GGA-PBE run on MoNbS4, nanosheet finished: work function = 6.04 eV
GGA-PBEsol run on rhombohedral Cd2SnPb2S5 in R3m finished: mean atomic volume = 22.7 Å³ per atom
LDA run on Ge3ZrHf2O9 in P4/mmm finished: lowest optical-branch frequency at the BZ center (negative for an imaginary mode) = -244.8 1/cm
GGA-PBE run on monoclinic Zn4SbB3O10 in Cm, +2% uniaxial strain parallel to [100] finished: a-axis lattice constant = 8.161 Å, lattice parameter b = 16.32 Å, lattice constant c = 3.388 Å, crystallographic density D_x = 4.404 g cm⁻³, mean nearest-neighbour distance = 1.589 Å, min. B–1NN distance = 1.377 Å
GGA-PBE run on rutile-type SiO2, under 9 GPa pressure (remark: doubtful: it includes the strain energy of another functional's geometry) finished: enthalpy difference with respect to the P3121 structure = -59.79 meV atom⁻¹
GGA-PBE run on cubic Mn2ZnSe4 in Fd-3m finished: magnetic moment = 1.12 Bohr magnetons per atom
MEAM (force field) run on orthorhombic Ni2CoFe in Pmm2, (100) biaxial strain, ε = -2.4% finished: mean atomic volume = 11.0 Å³ per atom
GGA-PBEsol run on rhombohedral ordered AlP0.5As0.25Sb0.25 in R3m (remark: without LO-TO splitting) finished: ω_max(Γ) = 443 1/cm
CHGNet 0.3.0 (machine-learned potential) run on cubic TaAgO3, (001) biaxial strain, ε = -2% (remark: without LO-TO splitting) finished: ω_max(Γ) = 585 1/cm
r²SCAN run on monoclinic ordered Sn0.5Si2.5C in Cm finished: mean atomic volume = 16.3 Å³ per atom
LDA run on cubic Te in Pm-3m finished: a-axis lattice constant = 3.140 Å, crystallographic density D_x = 6.844 g cm⁻³, mean nearest-neighbour distance = 3.140 Å, min. Te–1NN distance = 3.140 Å, maximum first-shell Te–neighbour separation r_max = 3.140 Å [measured: Te (hexagonal-rhombohedral, P3121): density = 6.25 g/cm³]
PET-OMat-S (machine-learned potential) run on CaTiCo10 in P6/mmm, -3% biaxial strain in the (0001) plane finished: mean atomic volume = 12.6 Å³ per atom
GGA-PBE run on PbCdTe2 in P-4m2 finished: mean atomic volume = 42.1 Å³ per atom
LDA run on orthorhombic Cr2PBr2I in Pmm2, applied [100]–[001] shear of +3% finished: calculated band gap = 0.00 eV
r²SCAN run on trigonal ZrAl4C4 in P-3m1 finished: mean atomic volume = 11.8 Å³ per atom
LDA run on monoclinic SnSiGeO6 in P2, under 4 GPa pressure (remark: doubtful) finished: orientationally averaged effective hole mass (harmonic average) = 2.226 m0